DFT results

When YbZn$_2$As$_2$ (P$\bar{3}$m1) is calculated with HSE (remark: doubtful: it includes the strain energy of another functional's geometry), the formation enthalpy is -0.77 eV atom⁻¹.
We ran GGA-PBEsol on Y$_2$P$_2$TeSe (P$\bar{1}$) and found that its formation enthalpy is -1.32 eV atom⁻¹.
When Ba$_6$NO$_3$F$_2$ (C2/m) is calculated with HSE (remark: doubtful: it includes the strain energy of another functional's geometry), the formation enthalpy is -2.32 eV atom⁻¹.
We ran SCAN+rVV10 on Ca$_2$ZrO$_4$ (Pbam) (remark: doubtful: it includes the strain energy of another functional's geometry) and found that its formation enthalpy is -3.62 eV atom⁻¹.